Simulation summary

formula & system & method & remark & BE(Mg 2p3/2) relative to E$_{vac}$ of the surface prior to adsorption (single-line experimental calibration) [eV] \\
\hline
bare, unpassivated (101) surface of the anatase polymorph of TiO$_{2}$ & Mg atom (bonded to 2 C, and to 2 O of the surface) of intact adsorbed MgCp2, coverage 0.86 per nm² & PBEsol ΔSCF on r2SCAN+rVV10 geometries & its lab check passed, but had no case like this; partly dissociated, with a bond stretched by over 18%; its calibration, in a metal, may not carry over & 55.52 \\
clean MgO(100) slab & surface Mg atom (bonded to 5 O, and to Cl of the adsorbate; 0.1 Å above the adsorbate-free surface's top heavy atom; one of 4 alike) beside intact adsorbed TaCl5, coverage 0.71 per nm² & HSE06 ΔSCF on r2SCAN+rVV10 geometries & its lab check passed, but had no case like this; its calibration, in a metal, may not carry over; a bond of the surface opens & 54.03 \\